Simulation summary

| crystal | symmetry | system | experiment | theory | computed E_gap [eV] |
|---|---|---|---|---|---|
| InVO4 | Cmcm | +1.6% uniaxial strain along [100], other dimensions held | - | r²SCAN+SOC | 3.55 |
| BaAg4La | F-43m | - | - | HSE | 0.00 |
| TaGe2 | P6222 | +1.5% shear strain between [0001] and [1-100] | unstrained TaGe2 (C40, P6222): band gap 0 eV (a metal, no gap) | HSE | 0.00 |
| Au3TaSe4 | P-43m | - | - | GW (G₀W₀@r²SCAN) | 1.00 |
| Pd8SnGe | C2/m | - | - | HSE03 | 0.00 |
| trigonal TiSi4TaC6 | No. 156 | under biaxial strain of -1.2% in the (10-10) plane | - | GGA-PBEsol | 0.00 |
| rhombohedral CuRu4Ti3 | No. 166 | - | - | HSE | 0.00 |
| triclinic AuBaO4 | No. 2 | lattice parameters set to BaCuO4 values | - | LAK | 0.98 |